First-principles data

compound, space group, system, theory, remark, result
an extra Rh atom in amorphous HfO2, -, "charge 0, mean over cells' lowest sites", DFT (r2SCAN), this method missed its lab check; a learned potential made the glass, nearest-neighbour distance from Rh 2.15 Å
the gas-phase ligand exchange PtCl2(CO)2 + SiH3N(CH3)2 → Pt(N(CH3)2)Cl(CO)2 + SiH3Cl, -, -, ωB97X-D3(BJ), -, ΔS of reaction at 1 bar and 298 K -17.5 J/(mol K); change in zero-point energy on reaction -1.5 kJ/mol
Hf3Ge2, P4/mbm, r2SCAN structure, LAK, -, "ρ₀λ product along a (constant mean free path approximation) 18.5 ×10⁻¹⁶ Ω m²; product of bulk resistivity and electron mean free path for current along c, with constant mean free path 13.4 ×10⁻¹⁶ Ω m²; ρλ (constant λ, from direction-averaged σ) 16.4 ×10⁻¹⁶ Ω m²"
α-cristobalite SiO2(101) with 4.9 single silanols per nm², -, "N atom (in C4H14N3Zr; bonded to 2 C and Zr; one of 2 alike) of the adsorbed product of the step O-Zr(NMe2)3* + NH3 → O-Zr(NH2)(NMe2)2* + HNMe2 (earlier: Zr(NMe2)4 binds at O-H and loses NMe2 as HNMe2), coverage 0.61 per nm²", r2SCAN ΔSCF on r2SCAN+rVV10 geometries, not checked against measurements; the product may have lower forms, nitrogen 1s binding energy minus that of nitrogen bonded to 2 carbon atoms and one zirconium atom in gaseous Zr(NMe2)4 0.17 eV; initial-state term of the N 1s BE shift against N bonded to 2 C and Zr in tetrakis(dimethylamido)zirconium(IV) vapour 0.65 eV; final-state (screening) part of the N 1s shift (relative to N bonded to 2 C and Zr in gaseous Zr(NMe2)4) -0.48 eV
reaction cyclo[CH2CH2CH2CH2CH]* → cyclo[CH2CH2CH2CHCH]* + H* on Si-terminated C49-TiSi2(021) (axes a < c < b), -, -, harmonic transition-state theory on r2SCAN+rVV10//rev-vdW-DF2, "the same calculation in rev-vdW-DF2 missed its lab check on barriers; the barrier may be too low, as DFT didn't follow the whole path", log₁₀ of the forward rate constant k_f (s⁻¹) at 200 °C -2.6; log₁₀ of the forward rate constant k_f (s⁻¹) at 300 °C 0.0; log₁₀ of the forward rate constant k_f (s⁻¹) at 400 °C 1.9; base-10 logarithm of the per-site reverse rate constant in s⁻¹ at 300 °C and unit coverages 0.3
reactant complex of the gas-phase protolysis MnCp2 + N2H4 → Mn(NH2NH)Cp + CpH, -, sextet, ωB97X-D3(BJ), -, net Hirshfeld charge on the first reactant moiety -0.20 e; summed atomic spin populations Σρ_spin of the reactant 1 fragment 4.94
α-Al₂O₃, -, interstitial sodium, DD-RSH-CAM, a lower state may be missing; this method missed its lab check on levels, 0–0 transition energy for hole capture starting from charge state 0 9.82 eV; reorganisation energy λ for hole capture by a centre of charge 0 2.51 eV; avg. phonon energy (h⁺ capture at q = 0) 67 meV; lower bound to the Huang-Rhys S factor for hole capture at a centre in charge state 0 37.7; classical nonradiative hole-trapping barrier (defect charge 0 before capture) 5.32 eV; photoluminescence peak energy for radiative recombination of a valence-band hole with the defect in charge state 0 7.31 eV
gaseous Si(OH)2(OMe)2, -, name: dihydroxydimethoxysilane, binary-encounter-Bethe (BEB) theory on Hartree-Fock orbitals with an ωB97M-V threshold, not checked against measurements, total electron-impact ionization cross section Q_ion(100 eV) 13.9 Å²; total electron-impact ionization cross section Q_ion(200 eV) 11.7 Å²; total electron-impact ionization cross section Q_ion(500 eV) 7.22 Å²; total electron-impact ionization cross section Q_ion(1000 eV) 4.46 Å²
reaction Ni(CH2CHCH)* → Ni* + CH2CHCH* on Ni-terminated δ-Ni2Si(100) (axes b < a < c), -, -, r2SCAN+rVV10//rev-vdW-DF2, the same calculation in rev-vdW-DF2 missed its lab check; the saddle has no imaginary mode on a rigid slab, activation energy (E_a) relative to the adsorbed reactant state 0.54 eV
"Ta–O bond-breaking reaction with two HF in aqueous etching of Ta₂O₅, modeled by the TaO(OH)₂-OTaO(OH)₂ cluster", -, "3 further explicit waters, etchant at 1 mol/L, its parts already together, a path on which the metal first binds the new group", B3LYP-D4/C-PCM, "this method missed its lab check; the metal has fewer neighbors than in many solids, so may react far more easily than its film; the metal may hold too few waters; ωB97M-V's barriers on metals are below measured ones; forms with a further bridge, which can be much lower, were left out", free-energy increase ΔG at 25 °C between the two states identified by ωB97M-V as setting the barrier 75.0 kJ/mol
initially bare amorphous HfO₂ surface at an adsorbed HCl coverage of 0.8 nm⁻², -, "reaction HCl(g) → HCl(surface, split or whole), 1.20 nm² cell", rev-vdW-DF2//r2SCAN+rVV10, not checked against measurements; one patch of a glass that a learned potential made, mean energy change of the reaction on going from zero to this coverage -2.42 eV
gaseous FeI(CO)2, -, name: dicarbonyliodoiron, ωB97X-D3(BJ), -, Fe–I separation 2.476 Å; center-to-ligand Fe-C separation 1.947 Å; C–Fe–C angle 113 degrees; C–Fe–I valence angle 123 degrees